Computed values

Calculations on an O atom (bonded to 1 In, 1 Ga and 2 Zn at 1.93 to 2.11 Å) in amorphous InGaZnO4 quenched at 270 K/ps (quenched, defect-free, sample ID 1) with r2SCAN with semicore states (remark: such values missed their lab check; a learned potential made the glass) yield a nuclear quadrupole coupling constant C_Q of ¹⁷O of -1.87 MHz.